Simulation summary

PBE+D3(BJ) gives a 2D sheet of NbSe$_{4}$W [C2/m] (layer count 1) a ΔH$_{f}$ of -0.57 eV per atom. r2SCAN predicts that an AlCoCu(110) slab [I4mm] (film thickness 6.0 Å) (remark: doubtful: it includes the strain energy of another functional's geometry) has a surface energy per unit area of 1.73 J m-2. PBE+D3(BJ) gives the neutral H$_\text{i}$ defect in HfSe$_{4}$Zr [P$\bar{3}$m1] (pure-element reservoirs, 24-atom supercell) a defect formation enthalpy ΔH$_{f}$ of 0.85 eV. PBE gives HfZrTiMoSi8 [P2] a ΔH$_{f}$ of -0.50 eV per atom. r²SCANh predicts that the Se$_\text{I}$ defect in Br$_{3}$Cs$_{2}$IPt [Amm2] (on 1 of 4 sublattice sites) has a computed energy gap between occupied and unoccupied states of 1.247 eV, a total magnetic moment per cell of 1 μB and a maximum local spin moment of 0.397 μB. RPBE predicts that O$_{7}$Sc$_{2}$SiTi [Cm] has an effective mass of electrons of 3.24 m_0. CHGNet 0.3.0 (machine-learned potential) predicts that GeSi$_{3}$ [P$\bar{4}$m2] has an atomic volume of 21.2 Å³/atom. r2SCAN predicts that AlAsGaInP$_{2}$ [Cm] has a computed largest gap near E$_{F}$ of 1.436 eV and a computed energy gap between occupied and unoccupied states of 1.436 eV.